First-principles data

transition-state theory on r²SCAN+rVV10 run on a-Si3N4 with 4.3 NH2/nm² and 4.3 NH/nm², reaction [CHO2]* + Ru(EtCp)2 → EtCp* + [CHO2]Ru(EtCp) (Ru(EtCp)2 = bis(ethylcyclopentadienyl)ruthenium) at a full inhibitor layer of HCOOH (bound by HCOOH + NH2* → CHO2* + NH3; 4.3 per nm²), 1.16 nm² cell, gas at 10 Pa (remark: not checked against measurements; a higher saddle may lie on the way; from a constrained structure, not a true saddle; its edge-sharing tetrahedra may be unusually reactive; one patch of a glass that a learned potential made; the slab has a lower form; with estimated vibrations) finished: log10 of the net rate per site in s⁻¹, ignoring competing reactions (150 °C) = -39.4, log10 of the net rate per site in s⁻¹, ignoring competing reactions (250 °C) = -32.2, log10 of the net rate per site in s⁻¹, ignoring competing reactions (350 °C) = -27.2
transition-state theory on rev-vdW-DF2//r²SCAN+rVV10 run on bare Ru(0001), reaction RuO4 → RuO3* + O* at a full inhibitor layer of isopropanol (bound by iPrOH → C3H7O* + ½ H2; 3.8 per nm²), less one molecule per cell,, 1.57 nm² cell, gas at 10 Pa (remark: not checked against measurements; an unconfirmed saddle; its electronic state is in doubt; with estimated vibrations) finished: log10 of the net rate per site in s⁻¹, ignoring competing reactions (150 °C) = 4.3, log10 of the net rate per site in s⁻¹, ignoring competing reactions (250 °C) = 4.3, log10 of the net rate per site in s⁻¹, ignoring competing reactions (350 °C) = 4.2
transition-state theory on HSE06-D3(BJ)//r²SCAN+rVV10 run on AlN(0001) with three NH2 and one NH3 per four surface Al atoms, reaction N-H* + Ru(acac)2(CO)2 → N-Ru(acac)(CO)2* + Hacac (Ru(acac)2(CO)2 = bis(acetylacetonato)dicarbonylruthenium), 1.00 nm² cell, gas at 10 Pa (remark: r2SCAN+rVV10 missed its lab check on sticking probabilities; a higher saddle may lie on the way; crowded by its periodic images; no saddle was found; the polar slab has an unscreened field) finished: log10 of the net rate per site in s⁻¹, ignoring competing reactions (150 °C) = -9.2, log10 of the net rate per site in s⁻¹, ignoring competing reactions (250 °C) = -7.8, log10 of the net rate per site in s⁻¹, ignoring competing reactions (350 °C) = -6.8, log10 of the net rate per site in s⁻¹, ignoring competing reactions (450 °C) = -6.1
transition-state theory on rev-vdW-DF2//r²SCAN+rVV10 run on clean TiN(100), reaction hexyne → C6H9* + H* (by C-H scission, with the H going to the surface's N; hexyne = 3-hexyne), 1.16 nm² cell, gas at 10 Pa (remark: this method missed its lab check on sticking probabilities; the product can fall back, so it assumes a further step that takes 1 s; with estimated vibrations) finished: log10 of the net rate per site in s⁻¹, ignoring competing reactions (150 °C) = -11.0, log10 of the net rate per site in s⁻¹, ignoring competing reactions (250 °C) = -11.5, log10 of the net rate per site in s⁻¹, ignoring competing reactions (350 °C) = -11.8, log10 of the net rate per site in s⁻¹, ignoring competing reactions (450 °C) = -11.9
transition-state theory on optB88-vdW//r²SCAN+rVV10 run on bare Cu(111), reaction 2 CH3SO3* → C2H6SO3* + SO3* at a full inhibitor layer of methanesulfonic acid (bound by MeSO3H → CH3SO3* + ½ H2; 5.4 per nm²), 1.48 nm² cell (remark: r2SCAN+rVV10 missed its lab check on layers' densities and losses; faster ways of decomposing weren't searched; other bonds change too; the product can fall back, so it assumes a further step that takes 1 s; the products may lie far above their lowest places; with estimated vibrations) finished: log10 of the net rate per site in s⁻¹, ignoring competing reactions (150 °C) = -10.2, log10 of the net rate per site in s⁻¹, ignoring competing reactions (250 °C) = -8.3, log10 of the net rate per site in s⁻¹, ignoring competing reactions (350 °C) = -6.9, log10 of the net rate per site in s⁻¹, ignoring competing reactions (450 °C) = -6.0
transition-state theory on ωB97M-V//r²SCAN+rVV10 run on Si(110) surface with each topmost Si atom capped by one hydrogen atom, reaction Si-H* + BCl3 → Si-BCl2* + HCl, 1.25 nm² cell, gas at 10 Pa (remark: r2SCAN+rVV10 missed its lab check on sticking probabilities; with estimated vibrations) finished: log10 of the net rate per site in s⁻¹, ignoring competing reactions (150 °C) = -22.9, log10 of the net rate per site in s⁻¹, ignoring competing reactions (250 °C) = -18.5, log10 of the net rate per site in s⁻¹, ignoring competing reactions (350 °C) = -15.5, log10 of the net rate per site in s⁻¹, ignoring competing reactions (450 °C) = -13.3
transition-state theory on ωB97M-V//r²SCAN+rVV10 run on amorphous SiO2 with 4.1 OH/nm², reaction C2H2N3* + H* → triazole at a full inhibitor layer of 1,2,4-triazole (bound by triazole + OH* → C2H2N3* + H2O; 3.4 per nm²), 1.45 nm² cell (remark: r2SCAN+rVV10 missed its lab check on layers' densities and losses; a lower path may exist; one patch of a glass that a learned potential made; the adsorbed product is no minimum; the loss may only thin the layer; the products lie above the transition state; the slab has a lower form) finished: log10 of the net rate per site in s⁻¹, ignoring competing reactions (150 °C) = -5.9, log10 of the net rate per site in s⁻¹, ignoring competing reactions (250 °C) = -1.4, log10 of the net rate per site in s⁻¹, ignoring competing reactions (350 °C) = 1.6, log10 of the net rate per site in s⁻¹, ignoring competing reactions (450 °C) = 3.7
transition-state theory on rev-vdW-DF2//r²SCAN+rVV10 run on bare C54-TiSi2(001), reaction Ru(tmm)(CO)3 → Ru(tmm)(CO)2* + CO* (Ru(tmm)(CO)3 = tricarbonyl(trimethylenemethane)ruthenium) at a full inhibitor layer of butylphosphonic acid (bound by BuPO3H2 → PC4H10O3* + H*; 3.8 per nm²), less one molecule per cell,, 1.57 nm² cell, gas at 10 Pa (remark: not checked against measurements; a surface atom is drawn up, over an unknown barrier; from a constrained structure, not a true saddle; the product can fall back, so it assumes a further step that takes 1 s; the slab has a lower form; with estimated vibrations) finished: log10 of the net rate per site in s⁻¹, ignoring competing reactions (150 °C) = -19.8, log10 of the net rate per site in s⁻¹, ignoring competing reactions (250 °C) = -18.9, log10 of the net rate per site in s⁻¹, ignoring competing reactions (350 °C) = -18.3
transition-state theory on ωB97M-V//r²SCAN+rVV10 run on amorphous WO3 slab with a surface OH density of 4.1 per nm², modeling the native oxide on tungsten, reaction [C2H5O]* + MoO2Cl2 → Cl* + [C2H5O]MoO2Cl at a full inhibitor layer of ethanol (bound by EtOH + OH* → C2H5O* + H2O; 3.4 per nm²), 1.46 nm² cell, gas at 10 Pa (remark: not checked against measurements; from a constrained structure, not a true saddle; one patch of a glass that a learned potential made; the products lie above the transition state; with estimated vibrations) finished: log10 of the net rate per site in s⁻¹, ignoring competing reactions (250 °C) = -13.8, log10 of the net rate per site in s⁻¹, ignoring competing reactions (400 °C) = -10.8, log10 of the net rate per site in s⁻¹, ignoring competing reactions (550 °C) = -8.8
transition-state theory on r²SCAN+rVV10 run on clean Mo(110) surface, reaction AcOH → C2H3O2* + H* (by C-H scission; AcOH = acetic acid), 1.12 nm² cell, gas at 10 Pa (remark: this method missed its lab check on sticking probabilities; assumes that the H is carried off; the adsorbed molecule has a nearly broken bond; with estimated vibrations) finished: log10 of the net rate per site in s⁻¹, ignoring competing reactions (150 °C) = 4.5, log10 of the net rate per site in s⁻¹, ignoring competing reactions (250 °C) = 4.5, log10 of the net rate per site in s⁻¹, ignoring competing reactions (350 °C) = 4.4, log10 of the net rate per site in s⁻¹, ignoring competing reactions (450 °C) = 4.4
transition-state theory on optB88-vdW//r²SCAN+rVV10 run on amorphous MoO3 with 4.1 OH per nm² (a model of molybdenum's native oxide), reaction Hf(NMe2)4 → Hf(NMe2)3* + NMe2* (Hf(NMe2)4 = tetrakis(dimethylamido)hafnium), 1.46 nm² cell, gas at 10 Pa (remark: r2SCAN+rVV10 missed its lab check on sticking probabilities; a structure isn't fully relaxed; an electron probably moves on adsorption; crowded by its periodic images; from a constrained structure, not a true saddle; its electronic state is in doubt; one patch of a glass that a learned potential made; with estimated vibrations) finished: log10 of the net rate per site in s⁻¹, ignoring competing reactions (150 °C) = 2.1, log10 of the net rate per site in s⁻¹, ignoring competing reactions (250 °C) = 3.8, log10 of the net rate per site in s⁻¹, ignoring competing reactions (350 °C) = 4.0, log10 of the net rate per site in s⁻¹, ignoring competing reactions (450 °C) = 4.0
transition-state theory on optB88-vdW//r²SCAN+rVV10 run on bare W(110), reaction Ru(EtCp)2 → C14H17Ru* + H* (by C-H scission; Ru(EtCp)2 = bis(ethylcyclopentadienyl)ruthenium) at a full inhibitor layer of acetic acid (bound by AcOH → C2H3O2* + ½ H2; 7.4 per nm²), 1.48 nm² cell, gas at 10 Pa (remark: not checked against measurements; from a constrained structure, not a true saddle; the final products' energy is unknown; the inhibitors move aside, over an unknown barrier; with estimated vibrations) finished: log10 of the net rate per site in s⁻¹, ignoring competing reactions (150 °C) = -36.1, log10 of the net rate per site in s⁻¹, ignoring competing reactions (250 °C) = -29.6, log10 of the net rate per site in s⁻¹, ignoring competing reactions (350 °C) = -25.1
transition-state theory on optB88-vdW//r²SCAN+rVV10 run on amorphous Al2O3 with 7.2 OH per nm², reaction SiMe2(NMe2)2 → SiMe2(NMe2)* + NMe2* (SiMe2(NMe2)2 = bis(dimethylamino)dimethylsilane), 1.11 nm² cell, gas at 10 Pa (remark: r2SCAN+rVV10 missed its lab check on sticking probabilities; a product has no bond to the surface, and might desorb; one patch of a glass that a learned potential made; other bonds change too; the product can fall back, so it assumes a further step that takes 1 s; the saddle covers only part of the step; the slab has a lower form; with estimated vibrations) finished: log10 of the net rate per site in s⁻¹, ignoring competing reactions (150 °C) = -9.4, log10 of the net rate per site in s⁻¹, ignoring competing reactions (250 °C) = -8.3, log10 of the net rate per site in s⁻¹, ignoring competing reactions (350 °C) = -7.8, log10 of the net rate per site in s⁻¹, ignoring competing reactions (450 °C) = -7.8
transition-state theory on optB88-vdW//r²SCAN+rVV10 run on hydroxylated monoclinic ZrO2(-111) with 4.5 bridging OH nm⁻², reaction O-H* + Zr(NMe2)4 → O-Zr(NMe2)3* + HNMe2 (Zr(NMe2)4 = tetrakis(dimethylamido)zirconium) at a full inhibitor layer of (dimethylamino)trimethylsilane (bound by SiMe3(NMe2) + H* → SiC3H9* + C2H7N; 3.0 per nm²), less one molecule per cell,, 1.33 nm² cell, gas at 10 Pa (remark: not checked against measurements; a higher saddle may lie on the way; an unconfirmed saddle; with estimated vibrations) finished: log10 of the net rate per site in s⁻¹, ignoring competing reactions (150 °C) = 1.3, log10 of the net rate per site in s⁻¹, ignoring competing reactions (250 °C) = -0.2, log10 of the net rate per site in s⁻¹, ignoring competing reactions (350 °C) = -1.1
transition-state theory on rev-vdW-DF2//r²SCAN+rVV10 run on amorphous TiO2 with 4.1 OH/nm², reaction O-[C4H12NSi]* + TiCl4 → O-TiCl3* + [C4H12NSi]Cl* at a full inhibitor layer of bis(dimethylamino)dimethylsilane (bound by SiMe2(NMe2)2 + H* → SiC4H12N* + C2H7N; 2.0 per nm²), 1.46 nm² cell, gas at 10 Pa (remark: not checked against measurements; one patch of a glass that a learned potential made; the product can fall back, so it assumes a further step that takes 1 s; with estimated vibrations) finished: log10 of the net rate per site in s⁻¹, ignoring competing reactions (150 °C) = -10.7, log10 of the net rate per site in s⁻¹, ignoring competing reactions (250 °C) = -11.2, log10 of the net rate per site in s⁻¹, ignoring competing reactions (350 °C) = -11.6
transition-state theory on ωB97M-V//r²SCAN+rVV10 run on GaN(0001), with OH on three in four of the top Ga atoms and H2O on the rest, reaction OH* + BuSH → SBu* + H2O (BuSH = butanethiol), 1.05 nm² cell, gas at 10 Pa (remark: r2SCAN+rVV10 missed its lab check on sticking probabilities; a lower path may exist; other bonds change too; the polar slab has an unscreened field; the slab has a lower form) finished: log10 of the net rate per site in s⁻¹, ignoring competing reactions (150 °C) = -11.6, log10 of the net rate per site in s⁻¹, ignoring competing reactions (250 °C) = -9.9, log10 of the net rate per site in s⁻¹, ignoring competing reactions (350 °C) = -8.7, log10 of the net rate per site in s⁻¹, ignoring competing reactions (450 °C) = -7.9